Computed values

Within LAK ΔSCF on r2SCAN geometries, an O atom (bonded to 1 Si at 1.57 Å and 1 Mg at 1.84 Å with an angle of 123°; bonded to the added Mg; 4.6 Å into the amorphous SiO2 from the electrode's outer plane) at Mg on Si's site (3.2 Å into the amorphous SiO2 from the electrode's outer plane) in a stack of sandwich of non-crystalline SiO2 between molybdenum (110) slabs enriched in oxygen by 1.8 atoms per nm² (remark: atoms' shifts narrowly missed their lab check; one small model of the interface; the stack has a lower, rebuilt form; includes a wider rearrangement of the stack; the oxide's binding energies are probably too high) is found to have a Fermi-level-referenced O 1s binding energy (calibrated with one measured line) of 530.58 eV.

Within r2SCAN+rVV10, the reaction InCH3(g) + H* → InH(CH3)* (insertion in a surface bond) at a surface Al atom on H/AlN(0001) (H on three top atoms in four, 1.00 nm² cell) (remark: not checked against measurements) is found to have an E_ads before reaction (negative = bound) of -2.74 eV.

the reaction AlH2(Me-amd)* → AlH2* + Me-amd* on Al-terminated Ni2Al3(10-11) (Me-amd: N,N'-dimethylacetamidinate) was studied in harmonic transition-state theory on r2SCAN+rVV10//rev-vdW-DF2 (remark: the same calculation in rev-vdW-DF2 missed its lab check on barriers; the barrier may be far too high, as the path may not begin at the reactant's lowest pose; no saddle, as the path falls straight to the products), where its log10 of the rate constant of the forward reaction in s⁻¹ at 200 °C equals 7.1, its log10 of the rate constant of the forward reaction in s⁻¹ at 300 °C equals 8.3, its log10 of the rate constant of the forward reaction in s⁻¹ at 400 °C equals 9.2, its log10(k_rev/s⁻¹) at 300 °C, per site at unit coverages equals 7.7 and its log10 of the reactive uptake coefficient per gas-surface collision at T = 300 °C equals 0.0.

Within r2SCAN+rVV10, one Ga atom on a free-standing h-BN sheet, one layer thick, with a 21.8° grain boundary built from 5-7 dislocation cores with N-N bonds (remark: this method missed its lab check) is found to have an E_sheet + E_free atom − E_sheet+atom at the most stable site of 0.95 eV, a relative energy of the permeation transition state (reference: isolated atom) of 1.64 eV, an adsorption energy at the most stable site relative to bulk Ga, negative if more stable than the bulk of 2.08 eV, a formation energy of the pass-through transition state, referenced to bulk Ga of 4.67 eV, an energy of the most strongly bound site measured from the adatom state on the pristine sheet of -0.63 eV and an energy at the through-sheet saddle point with respect to an adatom on the defect-free sheet of 1.96 eV.

Within TASK on r2SCAN geometries, Mg-substituted AlP (F-43m, Al-site dopant fraction 6.25%, dopant concentration 1.5×10²¹ cm⁻³) (periodic array of neutral dopants, at the undoped r2SCAN lattice, no spin-orbit coupling) (remark: not checked against measurements) is found to have a free-hole count per dopant of 1.

An O atom (bonded to 1 In and 2 Ga; 1.74 Å from the defect) at interstitial H (charge -1; as a hydroxyl; nearest metals In at 2.5 Å, Ga at 2.6 Å, Ga at 2.6 Å, In at 3.0 Å and Ga at 3.2 Å) in amorphous indium-gallium oxide (1:5 In:Ga) was studied in HSE06 on r2SCAN geometries (remark: such values missed their lab check; a learned potential made the glass; metals trap two of the electrons, and in HSE06 such forms are almost never as stable as charge +1), where its NQCC C_Q for ¹⁷O equals 4.05 MHz.

SiH3/Si-terminated NiSi2(111) with an Cl precoverage of 7.8 nm⁻² (1.15 nm² cell) was studied in optB88-vdW//rev-vdW-DF2 (remark: the same calculation in rev-vdW-DF2 missed its lab check on clean surfaces; the surface itself rearranges; the layer rearranges into a higher form than its reference, and a lower one may exist), where its E_f (vs. SiH4(g), H2(g)) equals 0.73 eV and its change in adsorption energy relative to the clean surface (positive = weaker binding) equals 1.40 eV.

Within HSE06 hybrid DFT, a Cl-on-C substitution next to a vanadium-on-Si substitution in 4H-SiC (4H polytype, charge +3, spin 1/2, on the quasi-cubic site of C and the quasi-cubic site of Si, about Cs symmetry, nucleus: Si with 4 C at 1.85 to 1.94 Å and 1 V at 2.62 Å, 2.62 Å from the atom with the most spin, mean of 2 alike) is found to have a spin-up minus spin-down electron count in the atom's Voronoi cell of 0.012 electrons, a local s-channel spin population (PAW-sphere projection) of 0.003 electrons and a d-projected spin magnetization within the atom's PAW sphere of 0.005 electrons.

an anatase TiO2/SnO2 (100) superlattice (2 and 1 cation planes in turn, stress-free, space group Imma, the ideal anatase cell's axes, single domain at 0 K and fixed strain) was studied in r2SCAN+rVV10 with PBEsol's Born charges and ε∞ (remark: this method missed its lab check), where its isotropic average of the static dielectric tensor equals 38.2, its out-of-plane static dielectric constant equals 37.6, its static dielectric constant along a equals 37.6, its static relative permittivity along the b axis equals 56.7 and its static dielectric constant along c equals 20.2.

Within transition-state theory on HSE06-D3(BJ)//r2SCAN+rVV10, the reaction O-H* + AlMe3 → O-AlMe2* + CH4 (first ligand exchange) on amorphous Al2O3 with a surface OH concentration of 7.2 per nm² (1.11 nm² cell) (remark: r2SCAN+rVV10 missed its lab check on barriers; one patch of a glass that a learned potential made) is found to have a log10 of the rate constant in s⁻¹ from the adsorbed state at 100 °C of 8.2, a log10 of the rate constant in s⁻¹ from the adsorbed state at 200 °C of 9.2, a log10 of the rate constant in s⁻¹ from the adsorbed state at 300 °C of 9.8 and a log10 of the rate constant in s⁻¹ from the adsorbed state at 400 °C of 10.2.

Pt(acac) + O → Pt(CH3C(O)CHC(CH2)O) + OH, all species adsorbed, on Pt(111) (acac: acetylacetonate) was studied in harmonic transition-state theory on optB88-vdW//rev-vdW-DF2 (remark: the same calculation in rev-vdW-DF2 missed its lab check on barriers; the barrier may be too low, as DFT didn't follow the whole path), where its log10 of the site-normalized forward rate constant in s⁻¹ at unit coverages, 200 °C equals 0.5, its log10 of the site-normalized forward rate constant in s⁻¹ at unit coverages, 300 °C equals 2.3, its log10 of the site-normalized forward rate constant in s⁻¹ at unit coverages, 400 °C equals 3.6 and its log10(k_rev/s⁻¹) at 300 °C, per site at unit coverages equals 2.6.

an O vacancy near the interface of HfO2/SiO2 on Si0.75Ge0.25(001) strained to Si (0.7 Å into the amorphous SiO2 from interface 1, the upper (001) face of Si0.75Ge0.25 against SiO2, total charge 0, reaction: Si-Si + HF → Si-F + H-Si) was studied in r2SCAN + transition-state theory with a kT/h prefactor (remark: one path at one site in one model; the products have a lower arrangement; not checked against measurements), where its log10 of the ZPE-corrected reverse rate constant in s⁻¹ at 125 °C equals -20.6 and its log10 of the ZPE-corrected reverse rate constant in s⁻¹ at 400 °C equals -6.7.

A recoiling O atom in Si2N2O (sinoite structure, axes c < b < a, bonded to 2 Si, 200-atom cell at 0 K, kicked along [-0.39 1 -0.21], 48° from pointing at a bonded neighbour, on a line that passes 0.6 Å from the N atom 2.6 Å ahead, one trajectory after a recoil of 22.6 eV) was studied in PBEsol on r2SCAN geometries (remark: not checked against measurements), where its trajectory maximum of E_pot − E_pot(perfect crystal) equals 16.83 eV.

Within HSE06+D3(BJ)//r2SCAN+rVV10, a cluster of 2 Bi atoms on a single layer of 1T-SnS2 (lowest form found, unreacted with the surface) (remark: the same calculation in r2SCAN+rVV10 missed its lab check) is found to have an E_b = (E_slab + n E_atom − E_cluster/slab)/n of 1.52 eV.

Within r2SCAN + Landauer transport, the Ta-doped Σ7 (321)[-111] symmetric tilt grain boundary of fcc Rh (substituting for Rh, 3.7 solute atoms per nm²) (remark: this method missed its lab check on pure metals' clean boundaries; may not be converged) is found to have a change in specific resistance relative to the clean grain boundary of 0.124 fΩ m², a RA product of 0.628 fΩ m², an average reflection probability R of 59.2 % and a specific Landauer conductance (per unit area) of 0.9431 ×10¹⁵ S/m².

an orthorhombic (Pca2_1) Hf0.5Zr0.5O2(001) ferroelectric capacitor with Ti-terminated TiN(111) electrodes at zero bias (8 cation planes thick, ordered alloy, rock-salt TiN strained to fit the film, abrupt single-domain model, polarization counted from cubic fluorite, with 1/2 N added for each outermost cation at its top interface) was studied in RPBE on r2SCAN+rVV10 geometries (remark: not checked against measurements; a band edge is near the Fermi level in r2SCAN+rVV10, so carriers may spill into the film; electrons in the film probably pin an interface's barrier; such voltages were far off in lab checks, mostly with the wrong sign), where its built-in voltage V_bi (top minus bottom electron barrier, D = 0) equals 0.14 V.

splitting of chemisorbed CH3CCHC(CH2)O into adsorbed CH2CCHC(CH2)O and a hydrogen adatom on Al-terminated NiAl(100) was studied in harmonic transition-state theory on optB88-vdW//rev-vdW-DF2 (remark: the same calculation in rev-vdW-DF2 missed its lab check on barriers), where its log10 of the rate constant of the forward reaction in s⁻¹ at 200 °C equals 7.0, its log10 of the rate constant of the forward reaction in s⁻¹ at 300 °C equals 8.1, its log10 of the rate constant of the forward reaction in s⁻¹ at 400 °C equals 8.8 and its log10(k_rev/s⁻¹) at 300 °C, per site at unit coverages equals 3.4.

Within PBEsol ΔSCF on r2SCAN+rVV10 geometries, a C atom (in C6H14O3V; bonded to H, O and 2 C; one of 2 alike) of the adsorbed product of the step Si-H* + VO(OiPr)3 → Si-VO(OiPr)2* + iPrOH on H/Si(100)-(2×1) (1 ML, one H per dimer atom) (coverage 0.85 per nm²) (remark: not checked against measurements; the product may have lower forms) is found to have a core-level C 1s binding-energy shift (relative to C bonded to H, O and 2 C in gaseous VO(OiPr)3) of -0.73 eV.

Within RPBE//rev-vdW-DF2, the reaction HCOOH* → CHOH* + O* on Ru(0001) precovered with 2.0 CH2CHCHCH2 per nm² (1.02 nm² cell) (remark: not checked against measurements; an adsorbed state may be short-lived) is found to have a reaction energy for separately adsorbed reactants and products of 0.03 eV.

The Ir(Zr) defect in ZrB2 [P6/mmm] was studied in RPBE on r2SCAN geometries (remark: not checked against measurements; may not be converged with the cell's size), where its dissolution energy of Ir with elemental bulk Ir and Zr as reference states equals 5.14 eV.

Within r2SCAN meta-GGA, P impurity at a Σ19 [1-10](331) symmetric tilt GB in fcc Cu (substituting for Cu 1.8 Å from the boundary plane, one solute atom per 1.11 nm²) (remark: this method missed its lab check) is found to have an energy change on moving the solute from a substitutional site in bulk Cu to the segregation site of -0.34 eV.

Within HSE06 ΔSCF on r2SCAN+rVV10 geometries, a Zr atom (in C9H17N2Zr; bonded to 2 N and 5 C, and to O of the surface) of the adsorbed product of the step O-H* + ZrCp(NMe2)3 → O-Zr(C5H5)(NMe2)2* + HNMe2 on Ge(100)(2×1) with 0.5 ML OH and 0.5 ML H paired on each dimer, with OH confined to one side of the row (coverage 0.78 per nm²) (remark: its lab check passed, but had no case like this; its calibration, in a metal, may not carry over; the product may have lower forms; less sure for a transition metal in a compound) is found to have a BE(Zr 3d5/2) relative to E_vac of the surface prior to adsorption (single-line experimental calibration) of 185.13 eV.

Within r2SCAN meta-GGA, an ordered alloy with B on 1 of 8 N sites in TiN [Fm-3m] (neutral Ti8N7B cell of symmetry Fm-3m, in tension along [100], other stresses relaxed) is found to have a lateral strain in the [010] direction at 15% elongation of -2.2 %, a lateral strain in the [010] direction at 17.5% elongation of -2.5 % and a lateral strain in the [010] direction at 20% elongation of -2.8 %.

(CH3)2NNH2* on Ir(111) at an EtCp precoverage of 1.9 nm⁻² (1.61 nm² cell) was studied in optB88-vdW//rev-vdW-DF2 (remark: the same calculation in rev-vdW-DF2 missed its lab check on clean surfaces; the clean surface's cell may differ in width), where its change in adsorption energy relative to the clean surface (positive = weaker binding) equals 0.51 eV.

An O atom (bonded to C; 3.0 Å above the adsorbate-free surface's top heavy atom; one of 3 alike) of intact adsorbed Mo(CO)6 on bare, unpassivated (001) surface of the monoclinic polymorph of HfO2 (coverage 0.95 per nm²) was studied in PBEsol ΔSCF on r2SCAN+rVV10 geometries (remark: its lab check passed, but had no case like this; the surface is metastable, as it has a lower form; a bond of the surface opens), where its BE(O 1s) relative to E_vac of the surface prior to adsorption (single-line experimental calibration) equals 538.40 eV and its E_B(O 1s) − E_B(substrate O 1s) equals 2.22 eV.

Within r2SCAN+rVV10, the reaction N-SiH2(NEt2)* + NH2 → N-SiH2(NEtCHMe)* + NH3 (hydrogen abstraction by a radical; following N-H* + SiH2(NEt2)2 → N-SiH2(NEt2)* + HNEt2; the grafted Si is bonded to one NH of the surface) on β-Si3N4(0001) slab with 6.0 NH2 and 6.0 NH surface sites per nm² (1.50 nm² cell) is found to have an E_HOMO (slab, vs. vacuum, after reaction, any gas product removed) of -3.14 eV, an E_LUMO − E_vac of the slab after reaction, with any gaseous byproduct removed of -0.94 eV and a change in outward dipole moment per cell from the pre-reaction to the post-reaction surface (any gaseous product removed) of -0.14 e Å.

The Mg(Si)-Li(i) complex in α-quartz SiO2 (in its lowest form at each charge) was studied in HSE06 hybrid DFT (remark: the spin is unsure; not checked against measurements), where its trace of the relaxation volume tensor for q = +1, E_F at the VBM equals 20.9 Å³ and its ΔV_rel (q = +1, E_F = E_C) equals 37.7 Å³.

Within ωB97M-V//ωB97X-D3(BJ), the protolysis reaction TaI5(g) + CH3CH(CH3)OH(g) → Ta(CH3CH(CH3)O)I4(g) + HI(g) (remark: this method missed its lab check on activation energies) is found to have a H(TS) − H(separated reactants) at 298 K on the singlet (S = 0) surface of -18.5 kJ/mol.

Within binary-encounter-Bethe (BEB) theory on G0W0 levels//ωB97X-D3(BJ), gaseous CoCl2(NH3) (name: amminedichlorocobalt) (remark: not checked against measurements) is found to have an electron-impact TICS at 70 eV of 13.1 Å², an electron-impact TICS at 100 eV of 13.0 Å², an electron-impact TICS at 200 eV of 10.8 Å², an electron-impact TICS at 500 eV of 6.71 Å² and an electron-impact TICS at 1000 eV of 4.18 Å².

The V(S) defect in molybdenite (MoS2) [P63/mmc] (net spin 0 μB at charge 0 and 1 μB at charge -1) was studied in HISS (remark: may be a broken-symmetry spin state; this method missed its lab check), where its E(0/-) - E_VBM equals 0.53 eV and its E_CBM - E(0/-) equals 0.80 eV.

An O atom (bonded to 2 In and 2 Zn; 3.64 Å from the defect) at an O vacancy (charge +2; the missing O was bonded to 3 In; nearest metals In at 2.1 Å, In at 2.2 Å, In at 2.4 Å, Ga at 3.2 Å and In at 3.3 Å) in amorphous InGaZnO4 was studied in r2SCAN meta-GGA (remark: not checked against measurements; a learned potential made the glass; without the cell's charged background, about 0.2 eV higher per unit of positive charge; with the core hole its sign may differ), where its initial-state chemical shift of the O 1s binding energy from its mean in the defect-free film equals -0.01 eV and its initial-state ΔBE(O 1s) vs. the same atom without the defect equals 0.43 eV.

The reaction Hf-O + H2 → Hf-H + H-O of one molecule with one Hf-O bond in a-HfAl2O5 (at one 1.93 Å bond picked for a low transition state, with the attacked Hf bonded to 7 O, and the leaving O to 2 Hf at an angle of 150° to the bond) was studied in rev-vdW-DF2 on r2SCAN+rVV10 geometries (remark: not checked against measurements; a learned potential made the glass; the search is unsure in glasses with a metal), where its energy of the pre-reaction complex relative to the gas-phase molecule and the bare glass equals 0.62 eV.